{"compound": "cubic N1 Ni2 W3", "space_group": "#213", "system": "point defect C_N, site fraction 1/4", "method": "hybrid DFT (HSE06)", "substitution energy [eV]": 0.8}